Calculated properties

DFT-r2SCAN gives PrIr3B2 [P6/mmm] a states at the Fermi level per eV per atom of its element (Pr 5d) of 0.71, a states at the Fermi level per eV per atom of its element (Ir 5d) of 0.37 and a states at the Fermi level per eV per atom of its element (B 2p) of 0.14.